Calculated properties

With SevenNet-0 (machine-learned potential), we obtain for HfPtCo2Ni2 (Imm2) (1 + 1 superlattice) a G<sub>H</sub> of 59.99 GPa, an E<sub>VRH</sub> of 162.8 GPa, a highest Gamma-point phonon wavenumber of the calculated cell of 345.5 1/cm, a VRH Poisson's ratio of 0.357, a longitudinal wave velocity of the polycrystalline aggregate of 4.531 km/s and an isotropic aggregate V<sub>S</sub> of 2.138 km/s. With PET-OMat-S (machine-learned potential), we obtain for InFeCrY<sub>2</sub> (Pmmm, no. 47) (superlattice with a 1 + 1 repeat) a G<sub>H</sub> of 28.57 GPa, an E<sub>VRH</sub> of 73.86 GPa, a VRH Poisson's ratio of 0.293, a longitudinal wave velocity of the polycrystalline aggregate of 3.986 km/s, an isotropic aggregate V<sub>S</sub> of 2.158 km/s and a Θ<sub>D</sub> (elastic) of 257.1 K. Calculations on ordered TaMo<sub>1.5</sub>W<sub>1.5</sub> (Pmmn, no. 59) (superlattice with a 2 + 2 repeat) with PET-OMAD-S (machine-learned potential) yield a G<sub>H</sub> of 93.64 GPa, an E<sub>VRH</sub> of 250.3 GPa, a VRH Poisson's ratio of 0.336, a longitudinal wave velocity of the polycrystalline aggregate of 4.930 km/s, an isotropic aggregate V<sub>S</sub> of 2.447 km/s and a Θ<sub>D</sub> (elastic) of 324.9 K. With PET-MAD-S 1.6 (machine-learned potential), we obtain for ordered HfV<sub>2</sub>As<sub>0.5</sub>P<sub>0.5</sub> (Amm2, no. 38) (superlattice with a 1 + 1 repeat) a G<sub>H</sub> of 86.49 GPa, an E<sub>VRH</sub> of 219.1 GPa, a highest Gamma-point phonon wavenumber of the calculated cell of 430.2 1/cm, a VRH Poisson's ratio of 0.267, a longitudinal wave velocity of the polycrystalline aggregate of 5.481 km/s and an isotropic aggregate V<sub>S</sub> of 3.092 km/s.